Simulation summary

Calculations on the (111) surface of NbMoB (space group Cmcm) with RPBE (remark: on (111), O next to Nb, H to B, Mo and Nb) yield a DFT-RPBE energy of side-by-side H2O dissociation products of -1.00 eV.
Calculations on Cu2ZnSiTe4 (space group I-4) with DD-RSH-CAM with spin-orbit coupling yield a theoretical energy gap of 1.21 eV. In experiments on Cu2ZnSiTe4 (stannite, I-42m), the band gap is 1.47 eV (300 K, direct).
With r2SCAN meta-GGA, we obtain for Ti6ON2 (space group P-31m) a G of 103 GPa and a modulus of elasticity in tension of 263 GPa.
Calculations on chalcopyrite MgSiP2 with r2SCAN+rVV10 yield an elongation of the equilibrium crystal habit of 1, a particle flatness (Wulff model) of 1.05, a proportion of the equilibrium particle surface occupied by the dominant facet type of 56 %, a surface energy weighted by Wulff facet area fractions of 1.05 J/m², an energy of formation of a 5 nm nanocrystal of -0.339 eV per atom and a degree of sphericity of the equilibrium crystal habit of 0.916.
With r2SCAN meta-GGA, we obtain for LiEuCu2As2 (space group P-3m1) a G of 44 GPa and a modulus of elasticity in tension of 111 GPa.
With RPBE, we obtain for Ca3PdGe3 (0 2 1) (space group Cmcm) an Ead of H using RPBE of -0.35 eV.
Calculations on BaAl4O7 (space group Pnma) with r2SCAN meta-GGA yield a K0 of 39 GPa.
Calculations on HfPd5Si (space group P4/mmm) with RPBE yield an OH adsorption energy (RPBE) of -0.96 eV and an E_ads(H) − E_ads(OH) (RPBE) of 0.64 eV.
Calculations on Co2Ni4Cu (space group R-3m) with r2SCAN meta-GGA (remark: the magnetic order is undecided) yield a magnetization M of 0.93 μB per atom.
With r2SCAN+rVV10, we obtain for ThAg2 (space group P6/mmm) a magnetization M of 0.00 μB per atom.
With r2SCAN+U, we obtain for double perovskite NiMnSc2O6 (1 0 1) a surface formation energy of 1.75 J/m².
Calculations on Fe14InGe (space group P4/mmm) with r2SCAN meta-GGA yield a density of 7.97 g/cc, a ΔE vs. competing phases of 123 meV per atom, an E_coh per atom of 4.38 eV per atom and a density of states at the Fermi level of 0.61 per eV per atom.